First-principles data

r2SCAN meta-GGA predicts that monoclinic PbSrBa2S4 (#10) has a mean distance from the S site to its 6 nearest neighbours of 3.110 Å.